r2SCAN gives $\mathrm{Al_{Si}}$ in SrCu$_3$Si$_2$ [P6$_3$/mmc, #194] (on 1 of 12 sublattice sites) a lattice constant a of 4.039 Å, a lattice constant c of 14.42 Å, a mean distance from the doped site to its 7 nearest neighbours of 2.527 Å and a change in volume per atom of 0.800 %.